Computed values

| Crystal | System | Theory | Distance from F to O (the 5th nearest O) [Å] | Stretching force constant between F and O (the 5th nearest O) [eV/Å²] |
|---|---|---|---|---|
| baddeleyite-type hafnia | Fᵢ defect, q = -1 | HSE06 | 2.45 | 3.9 |